DFT results

Formula & System & Theory & Remark & s-orbital spin population in the atom's PAW sphere [electrons] & p contribution to the atom's net spin in its projector augmented-wave (PAW) sphere [electrons] \\
\hline
amorphous InGaZnO4 & O atom (neighbours Ga at 1.84 Å (which has 4 O), In at 2.09 Å (5 O), In at 2.13 Å (4 O); 2.38 Å from the defect) at an O vacancy (charge +1; the missing O was bonded to 2 In, 1 Ga and 1 Zn; nearest metals In at 1.8 Å, In at 2.1 Å, Ga at 2.1 Å, Zn at 2.7 Å and In at 3.1 Å) & HSE06 on r²SCAN geometries & a learned potential made the glass & 0.008 & 0.076 \\